First-principles data

Formula & Space group & Method & Result \\
\hline
ordered Mg$_{0.75}$Cd$_{0.125}$Zn$_{0.125}$O & #123 & r²SCAN & Mg c-axis RMS displacement at 298 K 0.067 angstrom; 298 K rms displacement ⟨u_⊥c²⟩^(1/2) of magnesium atoms 0.071 angstrom; Cd c-axis RMS displacement at 298 K 0.067 angstrom; 298 K rms displacement ⟨u_⊥c²⟩^(1/2) of cadmium atoms 0.057 angstrom; Zn c-axis RMS displacement at 298 K 0.077 angstrom; 298 K rms displacement ⟨u_⊥c²⟩^(1/2) of zinc atoms 0.071 angstrom \\
CoMnO4 & Pmc21 & r²SCAN+U+rVV10 & rms displacement of Co along the a axis at 298 K 0.053 angstrom; root mean square displacement (RMSD) of Co along the crystallographic b axis at 298 K 0.055 angstrom; Co c-axis RMS displacement at 298 K 0.090 angstrom; rms displacement of Mn along the a axis at 298 K 0.055 angstrom; root mean square displacement (RMSD) of Mn along the crystallographic b axis at 298 K 0.056 angstrom; Mn c-axis RMS displacement at 298 K 0.093 angstrom \\
OsO3F2 & P21/c & r²SCAN+rVV10 & rms displacement of F along the a axis at 298 K 0.129 angstrom; root mean square displacement (RMSD) of F along the crystallographic b axis at 298 K 0.136 angstrom; F c-axis RMS displacement at 298 K 0.125 angstrom \\
Co$_2$O$_5$P & #15 & r²SCAN+U & rms displacement of O along the a axis at 298 K 0.080 angstrom; root mean square displacement (RMSD) of O along the crystallographic b axis at 298 K 0.078 angstrom; O c-axis RMS displacement at 298 K 0.088 angstrom \\
NaYMgWO6 & P21 & r²SCAN & rms displacement of Na along the a axis at 298 K 0.107 angstrom; root mean square displacement (RMSD) of Na along the crystallographic b axis at 298 K 0.115 angstrom; Na c-axis RMS displacement at 298 K 0.114 angstrom; rms displacement of Y along the a axis at 298 K 0.068 angstrom; root mean square displacement (RMSD) of Y along the crystallographic b axis at 298 K 0.065 angstrom; Y c-axis RMS displacement at 298 K 0.068 angstrom \\
ordered BaTe$_{0.2}$Se$_{0.8}$ & #71 & r²SCAN+rVV10 & rms displacement of Se along the a axis at 298 K 0.106 angstrom; root mean square displacement (RMSD) of Se along the crystallographic b axis at 298 K 0.113 angstrom; Se c-axis RMS displacement at 298 K 0.108 angstrom \\
CaCuFSe & #129 & r²SCAN & F c-axis RMS displacement at 298 K 0.102 angstrom; 298 K rms displacement ⟨u_⊥c²⟩^(1/2) of fluorine atoms 0.093 angstrom \\
B$_4$La$_5$N$_9$ & #57 & r²SCAN & rms displacement of N along the a axis at 298 K 0.078 angstrom; root mean square displacement (RMSD) of N along the crystallographic b axis at 298 K 0.089 angstrom; N c-axis RMS displacement at 298 K 0.095 angstrom \\
high-temperature germanium diselenide & - & r²SCAN+rVV10 & rms displacement of Ge along the a axis at 298 K 0.133 angstrom; root mean square displacement (RMSD) of Ge along the crystallographic b axis at 298 K 0.120 angstrom; Ge c-axis RMS displacement at 298 K 0.169 angstrom; rms displacement of Se along the a axis at 298 K 0.167 angstrom; root mean square displacement (RMSD) of Se along the crystallographic b axis at 298 K 0.152 angstrom; Se c-axis RMS displacement at 298 K 0.182 angstrom \\
F$_7$InNa$_2$Ni & #62 & r²SCAN+U & rms displacement of Na along the a axis at 298 K 0.128 angstrom; root mean square displacement (RMSD) of Na along the crystallographic b axis at 298 K 0.118 angstrom; Na c-axis RMS displacement at 298 K 0.165 angstrom; rms displacement of Ni along the a axis at 298 K 0.075 angstrom; root mean square displacement (RMSD) of Ni along the crystallographic b axis at 298 K 0.075 angstrom; Ni c-axis RMS displacement at 298 K 0.087 angstrom \\
Ba4LaRu3O12 & C2/m & r²SCAN & rms displacement of Ba along the a axis at 298 K 0.100 angstrom; root mean square displacement (RMSD) of Ba along the crystallographic b axis at 298 K 0.102 angstrom; Ba c-axis RMS displacement at 298 K 0.117 angstrom; rms displacement of La along the a axis at 298 K 0.075 angstrom; root mean square displacement (RMSD) of La along the crystallographic b axis at 298 K 0.075 angstrom; La c-axis RMS displacement at 298 K 0.069 angstrom \\
MgNiSnO4 & Imma & r²SCAN+U & rms displacement of Sn along the a axis at 298 K 0.064 angstrom; root mean square displacement (RMSD) of Sn along the crystallographic b axis at 298 K 0.052 angstrom; Sn c-axis RMS displacement at 298 K 0.059 angstrom; rms displacement of O along the a axis at 298 K 0.073 angstrom; root mean square displacement (RMSD) of O along the crystallographic b axis at 298 K 0.070 angstrom; O c-axis RMS displacement at 298 K 0.072 angstrom \\
HgLiO$_4$P & #113 & r²SCAN+rVV10 & Li c-axis RMS displacement at 298 K 0.116 angstrom; 298 K rms displacement ⟨u_⊥c²⟩^(1/2) of lithium atoms 0.115 angstrom; Hg c-axis RMS displacement at 298 K 0.106 angstrom; 298 K rms displacement ⟨u_⊥c²⟩^(1/2) of mercury atoms 0.095 angstrom; P c-axis RMS displacement at 298 K 0.091 angstrom; 298 K rms displacement ⟨u_⊥c²⟩^(1/2) of phosphorus atoms 0.082 angstrom \\
F$_8$SiZn$_2$ & #12 & r²SCAN & rms displacement of F along the a axis at 298 K 0.102 angstrom; root mean square displacement (RMSD) of F along the crystallographic b axis at 298 K 0.110 angstrom; F c-axis RMS displacement at 298 K 0.106 angstrom \\
Ca$_3$O$_{12}$Si$_3$V$_2$ & #2 & r²SCAN+U & rms displacement of Ca along the a axis at 298 K 0.074 angstrom; root mean square displacement (RMSD) of Ca along the crystallographic b axis at 298 K 0.074 angstrom; Ca c-axis RMS displacement at 298 K 0.074 angstrom; rms displacement of V along the a axis at 298 K 0.058 angstrom; root mean square displacement (RMSD) of V along the crystallographic b axis at 298 K 0.057 angstrom; V c-axis RMS displacement at 298 K 0.057 angstrom \\
AlNbPd$_2$ & #123 & r²SCAN & Pd c-axis RMS displacement at 298 K 0.077 angstrom; 298 K rms displacement ⟨u_⊥c²⟩^(1/2) of palladium atoms 0.068 angstrom; Nb c-axis RMS displacement at 298 K 0.062 angstrom; 298 K rms displacement ⟨u_⊥c²⟩^(1/2) of niobium atoms 0.071 angstrom; Al c-axis RMS displacement at 298 K 0.079 angstrom; 298 K rms displacement ⟨u_⊥c²⟩^(1/2) of aluminum atoms 0.070 angstrom \\